Task: estimate the RPBE result for carbon grain-boundary diffusion along the CSL Σ5 (310)[001] symmetric tilt boundary in face-centred cubic silver (remark: the same calculation in r2SCAN missed its lab check).
Answer: energy penalty for substitutional occupancy by C relative to its most stable state there 0.74 eV and interstitial C energy relative to the most stable C site there 0.00 eV